According to HSE06, scandium at the hafnium position paired with sulfur at the oxygen position in baddeleyite-type HfO₂ (charge 0, spin 1/2, on the O site with 3 Hf at a mean 2.08 Å, about C1 symmetry, nucleus: S with 2 O at 2.35 to 2.62 Å, 1 Sc at 2.41 Å and 3 Hf at 2.44 to 2.85 Å, part of the defect and with the most spin) (remark: this charge is never the stable one; the isotropic part lacks core polarization) has a ³³S Fermi contact hyperfine coupling of 34.6 MHz and an anisotropic ³³S hyperfine parameter b (A∥ = a + 2b) of 58.0 MHz.